PtSi (Pnma), free-standing 0.84 nm thick (100) film, 12 atomic layers, both faces Si-terminated and cut 0.96 Å above the next Pt layer
functional: DFT-r2SCAN
remark: not checked against measurements
excess energy over the bulk crystal (0 K): 0.361 eV/atom
excess energy per nominal surface area (0 K): 1.61 J/m²

Nb (Im3̄m), unsupported nanowire of diameter 1.32 nm with its axis along [100], made, 25 atoms per repeat
functional: DFT-r2SCAN
remark: not checked against measurements; magnetic here, unlike the bulk, perhaps spuriously
excess energy over the bulk crystal (0 K): 0.815 eV/atom
excess energy per nominal surface area (0 K): 2.36 J/m²

IrSi (Pnma), unsupported nanowire of diameter 0.62 nm with its axis along [100], made, 12 atoms per repeat, as Ir6Si6
functional: PBEsol on rescaled r2SCAN geometries
remark: not checked against measurements
excess energy over the bulk crystal (0 K): 1.375 eV/atom
excess energy per nominal surface area (0 K): 2.44 J/m²

TaAs (I41md), free-standing 1.12 nm thick (112) film, 10 atomic layers, unlike faces with the top one Ta-terminated
functional: DFT-r2SCAN
remark: not checked against measurements; magnetic here, unlike the bulk, perhaps spuriously
excess energy over the bulk crystal (0 K): 0.373 eV/atom
excess energy per nominal surface area (0 K): 1.93 J/m²

Ru (P6₃/mmc), free-standing (0001) slab, 0.21 nm thick,, 1 atomic layer
functional: DFT-r2SCAN
remark: not checked against measurements; magnetic here, unlike the bulk, perhaps spuriously
excess energy over the bulk crystal (0 K): 2.378 eV/atom
excess energy per nominal surface area (0 K): 3.00 J/m²

TaP (I4₁md), unsupported nanowire of diameter 0.98 nm with its axis along [100], made, 16 atoms per repeat, as Ta8P8
functional: RPBE on rescaled r2SCAN geometries
remark: not checked against measurements
excess energy over the bulk crystal (0 K): 0.861 eV/atom
excess energy per nominal surface area (0 K): 2.12 J/m²

Mo (Im-3m), free-standing 0.22 nm thick (110) film, 1 atomic layer
functional: DFT-r2SCAN
remark: not checked against measurements; the relaxation wasn't fully converged; magnetic here, unlike the bulk, perhaps spuriously
excess energy over the bulk crystal (0 K): 3.101 eV/atom
excess energy per nominal surface area (0 K): 3.53 J/m²

RuSi (Pm-3m), free-standing 0.42 nm thick (111) film, 5 atomic layers, both faces Si-terminated
functional: DFT-r2SCAN
remark: not checked against measurements
excess energy over the bulk crystal (0 K, surplus atoms referred to diamond Si): 0.586 eV/atom
excess energy per nominal surface area (0 K, surplus atoms referred to diamond Si): 1.59 J/m²

RuAl (Pm-3m), free-standing 3.01 nm thick (111) film, 35 atomic layers, both faces Al-terminated
functional: PBEsol on rescaled r2SCAN geometries
remark: not checked against measurements
excess energy over the bulk crystal (0 K, surplus atoms referred to Al metal): 0.114 eV/atom
excess energy per nominal surface area (0 K, surplus atoms referred to Al metal): 2.09 J/m²

Ir (Fm3̄m), unsupported nanowire of diameter 1.24 nm with its axis along [110], made, 23 atoms per repeat
functional: DFT-r2SCAN
remark: not checked against measurements; magnetic here, unlike the bulk, perhaps spuriously
excess energy over the bulk crystal (0 K): 0.854 eV/atom
excess energy per nominal surface area (0 K): 2.97 J/m²

TiN (Fm3̄m), unsupported nanowire of diameter 1.21 nm with its axis along [110], made, 36 atoms per repeat, as Ti18N18
functional: PBEsol on rescaled r2SCAN geometries
remark: not checked against measurements
excess energy over the bulk crystal (0 K): 0.557 eV/atom
excess energy per nominal surface area (0 K): 2.87 J/m²

W (Im3̄m), free-standing (111) slab, 1.19 nm thick,, 13 atomic layers
functional: DFT-r2SCAN
remark: not checked against measurements
excess energy over the bulk crystal (0 K): 0.644 eV/atom
excess energy per nominal surface area (0 K): 3.85 J/m²

WSi₂ (I4/mmm), unsupported nanowire of diameter 0.57 nm with its axis along [100], made, 6 atoms per repeat, as W2Si4
functional: DFT-r2SCAN
remark: not checked against measurements; partly reconstructed from the ideal cut
excess energy over the bulk crystal (0 K): 1.563 eV/atom
excess energy per nominal surface area (0 K): 2.63 J/m²

NbAs (I4₁md), free-standing (112) slab, 0.68 nm thick,, 6 atomic layers, unlike faces with the top one Nb-terminated
functional: RPBE on rescaled r2SCAN geometries
remark: not checked against measurements
excess energy over the bulk crystal (0 K): 0.523 eV/atom
excess energy per nominal surface area (0 K): 1.58 J/m²

IrAl (Pm3̄m), free-standing (110) slab, 0.21 nm thick,, 1 atomic layer
functional: RPBE on rescaled r2SCAN geometries
remark: not checked against measurements
excess energy over the bulk crystal (0 K): 1.549 eV/atom
excess energy per nominal surface area (0 K): 1.91 J/m²

MoSi₂ (I4/mmm), free-standing (001) slab, 0.78 nm thick,, 6 atomic layers, both faces Si-terminated and cut 1.29 Å above the next Mo layer
functional: RPBE on rescaled r2SCAN geometries
remark: not checked against measurements
excess energy over the bulk crystal (0 K): 0.461 eV/atom
excess energy per nominal surface area (0 K): 2.12 J/m²

TiSi (Pnma), free-standing 0.75 nm thick (001) film, 12 atomic layers, both faces Si/Ti-terminated and cut 1.13 Å above the next Si/Ti layer
functional: PBEsol on rescaled r2SCAN geometries
remark: not checked against measurements
excess energy over the bulk crystal (0 K): 0.521 eV/atom
excess energy per nominal surface area (0 K): 2.14 J/m²

CuAl2 (I4/mcm), free-standing 2.26 nm thick (110) film, 21 atomic layers, both faces Al-terminated and cut 1.35 Å above the next Al layer
functional: RPBE on rescaled r2SCAN geometries
remark: not checked against measurements
excess energy over the bulk crystal (0 K, surplus atoms referred to Al metal): 0.080 eV/atom
excess energy per nominal surface area (0 K, surplus atoms referred to Al metal): 0.97 J/m²

WC (P6̄m2), free-standing (112̄0) slab, 0.44 nm thick,, 3 atomic layers
functional: PBEsol on rescaled r2SCAN geometries
remark: not checked against measurements
excess energy over the bulk crystal (0 K): 1.247 eV/atom
excess energy per nominal surface area (0 K): 4.22 J/m²

ZrN (Fm-3m), free-standing 0.65 nm thick (110) film, 4 atomic layers
functional: PBEsol on rescaled r2SCAN geometries
remark: not checked against measurements
excess energy over the bulk crystal (0 K): 0.686 eV/atom
excess energy per nominal surface area (0 K): 3.00 J/m²

CoSi2 (Fm-3m), free-standing 1.64 nm diameter [100] nanowire, 90 atoms per repeat, as Co30Si60
functional: RPBE on rescaled r2SCAN geometries
remark: not checked against measurements; partly reconstructed from the ideal cut
excess energy over the bulk crystal (0 K): 0.333 eV/atom
excess energy per nominal surface area (0 K): 1.71 J/m²

TiSi₂ (Fddd), free-standing (111) slab, 1.98 nm thick,, with a the shortest axis and c the longest, 32 atomic layers, both faces Si-terminated and cut 0.28 Å above the next Si layer
functional: DFT-r2SCAN
remark: not checked against measurements; partly reconstructed from the ideal cut
excess energy over the bulk crystal (0 K, surplus atoms referred to diamond Si): 0.175 eV/atom
excess energy per nominal surface area (0 K, surplus atoms referred to diamond Si): 1.99 J/m²

Au (Fm3̄m), free-standing (100) slab, 1.86 nm thick,, 9 atomic layers
functional: PBEsol on rescaled r2SCAN geometries
remark: not checked against measurements
excess energy over the bulk crystal (0 K): 0.136 eV/atom
excess energy per nominal surface area (0 K): 1.18 J/m²

Rh (Fm3̄m), unsupported nanowire of diameter 0.44 nm with its axis along [110], made, 3 atoms per repeat
functional: PBEsol on rescaled r2SCAN geometries
remark: not checked against measurements; the relaxation wasn't fully converged
excess energy over the bulk crystal (0 K): 2.352 eV/atom
excess energy per nominal surface area (0 K): 3.07 J/m²

Ni₂Si (Pnma), unsupported nanowire of diameter 0.57 nm with its axis along [010], made, 9 atoms per repeat, as Ni6Si3
functional: RPBE on rescaled r2SCAN geometries
remark: not checked against measurements
excess energy over the bulk crystal (0 K): 0.921 eV/atom
excess energy per nominal surface area (0 K): 1.91 J/m²

NiSi₂ (Fm3̄m), free-standing (111) slab, 0.62 nm thick,, 6 atomic layers, both faces Si-terminated and cut 0.78 Å above the next Ni layer
functional: DFT-r2SCAN
remark: not checked against measurements
excess energy over the bulk crystal (0 K): 0.309 eV/atom
excess energy per nominal surface area (0 K): 1.18 J/m²

Ta (Im3̄m), free-standing (110) slab, 3.98 nm thick,, 17 atomic layers
functional: DFT-r2SCAN
remark: not checked against measurements
excess energy over the bulk crystal (0 K): 0.145 eV/atom
excess energy per nominal surface area (0 K): 2.54 J/m²

NiSi (Pnma), unsupported nanowire of diameter 0.77 nm with its axis along [100], made, 20 atoms per repeat, as Ni10Si10
functional: PBEsol on rescaled r2SCAN geometries
remark: not checked against measurements; partly reconstructed from the ideal cut
excess energy over the bulk crystal (0 K): 0.817 eV/atom
excess energy per nominal surface area (0 K): 2.13 J/m²

MoP (P6̄m2), free-standing (0001) slab, 2.39 nm thick,, 15 atomic layers, both faces Mo-terminated
functional: RPBE on rescaled r2SCAN geometries
remark: not checked against measurements
excess energy over the bulk crystal (0 K, surplus atoms referred to Mo metal): 0.224 eV/atom
excess energy per nominal surface area (0 K, surplus atoms referred to Mo metal): 2.93 J/m²

Co (P63/mmc), free-standing 0.56 nm diameter [10-10] nanowire, 10 atoms per repeat
functional: r2SCAN on rescaled PBEsol geometries
remark: not checked against measurements
excess energy over the bulk crystal (0 K): 1.306 eV/atom
excess energy per nominal surface area (0 K): 2.77 J/m²

Pt (Fm3̄m), free-standing (111) slab, 4.07 nm thick,, 18 atomic layers
functional: r2SCAN on rescaled PBEsol geometries
remark: not checked against measurements
excess energy over the bulk crystal (0 K): 0.078 eV/atom
excess energy per nominal surface area (0 K): 1.67 J/m²

PtAl (P2₁3), free-standing (111) slab, 1.13 nm thick,, 16 atomic layers, unlike faces with the top one Pt-terminated and cut 0.87 Å above the next Al layer
functional: RPBE on rescaled r2SCAN geometries
remark: not checked against measurements
excess energy over the bulk crystal (0 K): 0.274 eV/atom
excess energy per nominal surface area (0 K): 1.66 J/m²